DFT results

Task: estimate the HSE06 result for Hf₂VCN₂ [Imm2] (remark: not the ground state; doubtful).
Answer: calculated electronic band gap 0.00 eV

Q: What does OFR2 give for HfWAu₈ [Cmmm]?
A: The average volume per atom is 17.2 Å3/atom.

Q: What does TPSS give for WPd₂Ag [P4/mmm]?
A: The mean density of states in a window of roughly ±0.2 eV centred on EF is 0.476 states/eV per atom and the average electron speed at the Fermi level is 5.513 10⁵ m/s.

Task: estimate the LDA result for BaZn [Cmcm].
Answer: mean density of states in a window of roughly ±0.4 eV centred on EF 0.929 states/eV per atom